Simulation summary

## NiO₂ (I4/m, No. 87), (110) slab, 13.3 Å slab
PET-MAD-S 1.6 (machine-learned potential) results
E_surf: 0.8 J m-2

## Fe₃CoNi₂ (C2/m, No. 12)
MEAM (force field) results
remark: doubtful: it relaxed to a cell whose proportions differ from the given one's by over 8%
G_VRH: 59.55 GPa
aggregate Young's modulus Y (VRH): 161.8 GPa
Poisson's ratio (Voigt–Reuss–Hill average): 0.359
longitudinal wave velocity of the polycrystalline aggregate: 5.714 km s⁻¹
vt (polycrystal): 2.683 km s⁻¹
θD from elastic constants: 398.3 K